[PBEsol] Ti5Ru in P4/mmm: mean atomic volume = 15.8 Å3/atom
[LDA] WO3 in Pbcn, +0.5% uniaxial strain along [100]: calculated band-gap energy = 1.47 eV; vs observed: unstrained WO3 (P21/c): band gap = 2.68 eV (bulk)
[r2SCAN] Ga₃B₄P₇ in No. 160: electron effective mass m* = 0.34 m0
[r2SCAN] Hf₂Pd₃Ag in No. 99, -0.5% strain applied along the [001] axis: mean lateral strain ε_lat = 0.156 %
[HSE06] BN in No. 160: calculated band-gap energy = 6.58 eV; vs observed: BN (hexagonal, P63/mmc): band gap = 5.9 eV
[PBEsol+U] SrNiTeO6 in P312, +2.4% biaxial strain in the (0001) plane: average ε_∞ = 5.538, mean long-wavelength refractive index = 2.353
[HSE06] TlScF₆ in No. 148, at 10 GPa: calculated E_g^dir = 6.402 eV
[LDA] InAl7As5Sb3 in R3m (remark: doubtful: it includes the strain energy of another functional's geometry): formation energy per atom = -0.32 eV/atom
[HSE06] NbAuAl₂ in No. 123, (100) biaxial strain, ε = +2%: density of electronic states g(E) within roughly 0.2 eV on either side of the Fermi level = 0.233 states/eV per atom, average v_F = 6.315 10⁵ m/s, strain energy per atom = 9.318 meV per atom, mean biaxial stress (tension positive) = 4.599 GPa
[PBEsol] HfTiCN in R3m, at 7.5 GPa (remark: without LO-TO splitting): top zone-centre optical mode = 706 1/cm
[PBEsol+D3(BJ)] SnPb2CGe2 in I-4m2, +3.6% shear strain between [001] and [110]: density of electronic states g(E) within roughly 0.2 eV on either side of the Fermi level = 0.277 states/eV per atom
[SevenNet-0 (machine-learned potential)] KAgZn₃S₂O₂ in No. 8: formation energy per atom = -0.89 eV/atom